Calculated properties

1. InGaZnO<sub>4</sub> in the amorphous phase, O atom (neighbours Zn at 1.97 Å (which has 4 O), Zn at 2.03 Å (4 O), In at 2.11 Å (6 O), In at 2.19 Å (6 O)), no defects, quench #1, broadening = 1 eV, energy calibrated to expt. ZnO peak: LAK with a full core hole on r2SCAN geometries (remark: such values missed their lab check; a learned potential made the glass) oxygen K-edge photoabsorption onset (defined by σ reaching 0.25 Mb) 531.47 eV, O K-edge XAS intensity-weighted average energy (IWAE, 528–548 eV) 538.62 eV, energy of the 1st of 3 peaks in the oxygen K-edge X-ray absorption spectrum 533.7 eV, energy position of oxygen K-edge XANES peak 2 of 3 538.9 eV, O K-edge absorption peak energy (3rd of 3 peaks) 542.3 eV